{"formula": "Ag2GeCl6", "sg": "P-31m", "xc": "r2SCAN+rVV10", "formation enthalpy [eV/atom]": -0.81}
{"formula": "Mg₃ZrNi₈Ga₃Ge", "sg": "Pm3̄m, no. 221", "xc": "a learned potential, quasi-harmonic to first order, on a structure that the potential relaxed and DFT didn't", "linear thermal expansion coefficient αc at room temperature calculated with a machine learning interatomic potential [10⁻⁶/K]": 15.7}
{"formula": "dysprosium antimonide (DySb)", "sg": "Fm3̄m, no. 225", "xc": "r2SCAN+rVV10", "formation enthalpy [eV/atom]": -1.39}
{"formula": "Sc2Ni6Ga", "sg": "C2/m", "xc": "r2SCAN", "density [g cm⁻³]": 7.14, "E_hull (compound itself excluded from the hull) [meV per atom]": 50, "E_coh per atom [eV/atom]": 4.72, "density of states at the Fermi level [per eV per atom]": 0.62}
{"formula": "cerium tantalum sulfide (CeTa₃S₆)", "sg": "R32, no. 155", "case": "temperature: 300", "xc": "r2SCAN", "remark": "without scattering by spins", "LTC in the direction of easiest heat flow at room temperature from the phonon Boltzmann equation at the r2SCAN level [W/(m·K)]": 20.51, "isotope-pure κph at room temperature, averaged over directions (BTE, r2SCAN) [W/(m·K)]": 16.14, "κ_lat along the a axis at room temperature from the phonon Boltzmann equation in r2SCAN [W/(m·K)]": 20.51, "component of the lattice thermal conductivity tensor along b at room temperature (DFT-r2SCAN, BTE) [W/(m·K)]": 20.51, "lattice contribution to the c-axis thermal conductivity at room temperature from Boltzmann transport theory at the r2SCAN level [W/(m·K)]": 6.59}
{"formula": "tantalum nickel boride (TaNiB₂)", "sg": "Pnma, no. 62", "xc": "r2SCAN", "shear modulus μ [GPa]": 197, "modulus of elasticity [GPa]": 486}
{"formula": "Al₂TeO₆", "sg": "P4₂/mnm, no. 136", "case": "temperature: 300", "xc": "Boltzmann equation in PET-MAD, on a structure that the potential relaxed and DFT didn't", "proportion of lattice thermal conductivity due to interband phonon tunnelling at room temperature (Boltzmann transport, machine-learned interatomic potential) [%]": 1.43, "MLIP-BTE ratio of four-phonon to total scattering for heat-conducting modes at room temperature [%]": 2.1, "phonon mean-free-path at a normalised accumulated thermal conductivity of 0.5 at room temperature (Peierls–Boltzmann equation, ML interatomic potential) [nm]": 84.4, "300 K lattice thermal conductivity (LTC) along a from the Peierls–Boltzmann equation using a machine-learned potential [W/(m·K)]": 28.61, "bb component of the lattice thermal conductivity tensor at room temperature (BTE with MLIP force constants) [W/(m·K)]": 28.61, "phonon thermal conductivity along the c axis at room temperature from the BTE with an ML potential [W/(m·K)]": 35.21}
{"formula": "radium nickel oxide (RaNiO₃)", "sg": "P6₃/mmc, no. 194", "case": "temperature: 300", "xc": "r2SCAN+U", "largest eigenvalue of κ_lat (r2SCAN+U, phonon BTE, T = 300 K) [W/(m·K)]": 57.17, "r2SCAN+U BTE mean phonon thermal conductivity at room temperature neglecting phonon-isotope scattering [W/(m·K)]": 22.90, "r2SCAN+U BTE 4ph share of heat-carrying phonon scattering at room temperature [%]": 13.3, "thermal-conductivity-weighted median phonon mean free path Λ50 at room temperature (Boltzmann transport, r2SCAN with Hubbard U) [nm]": 40.1, "r2SCAN+U phonon thermal conductivity in the a direction at room temperature from Boltzmann transport theory [W/(m·K)]": 3.46, "lattice contribution to the thermal conductivity along b at room temperature (Peierls–Boltzmann equation, r2SCAN with a Hubbard U correction) [W/(m·K)]": 3.46}
{"formula": "Lu₄B₆O₁₅", "sg": "R3, no. 146", "xc": "r2SCAN", "total (electronic + ionic) dielectric constant": 7.3}
{"formula": "Sc5W3IrHg", "sg": "R3m", "xc": "r2SCAN+rVV10", "density [g cm⁻³]": 10.59, "E_hull (compound itself excluded from the hull) [meV per atom]": 484, "E_coh per atom [eV/atom]": 5.38, "density of states at the Fermi level [per eV per atom]": 0.68}
{"formula": "magnesium cobalt sulfide (MgCo₂S₄)", "sg": "Fd3̄m, no. 227", "xc": "HSE06", "calculated min. direct gap [eV]": 2.63}
{"formula": "strontium scandium oxide (SrSc₄O₆)", "sg": "C2/m, no. 12", "xc": "r2SCAN", "absolute reflectance anisotropy between polarizations at 633 nm [points]": 12, "mean interband contribution to Im ε between 800 and 2500 nm": 9.9, "⟨σ_abs⟩/V over the 700–1350 nm band for a small sphere in H₂O [μm² per μm³]": 24.0, "⟨σ_abs⟩/V over the 400–700 nm band for a small sphere in H₂O [μm² per μm³]": 27.3}